First-principles data

AlGeV6 (Pm-3), neutral Ge-on-Al antisite defect, 32-atom host supercell by r²SCAN → mean radial displacement of the defect's first coordination shell (positive outward) -0.010 Å, greatest distance moved by any host atom 0.012 Å
LaNi3Si2 (P63/mmc) by r²SCAN → cell length a 3.947 Å, unit-cell edge length c 13.68 Å, ρ_calc 6.676 g/cm³, nearest-neighbor distance averaged over all atoms 2.467 Å, separation of the closest pair of atoms 2.291 Å